Computed values

With RPBE at r2SCAN's lattice, we obtain for Be on Ga's site next to Hf on Ga's site in beta-Ga2O3 (C2/m) (charge 0, at a 6-fold site of Ga and a 4-fold site of Ga, C1 symmetry) a mean distance from Be to 2 O neighbours (for the defect's Be) of 1.648 Å.